Crystal	Symmetry	Functional	net magnetic moment μ [μB per atom]
FeLi4O5	I4/m, #87	r2SCAN	0.20